First-principles data

CaSiN2 (space group Pbca), S on N's site, site 8c at 0.15 0.72 0.04, in the growth that favours it most by r2SCAN with HSE06 band edges → formation energy with Fermi level in mid gap 2.81 eV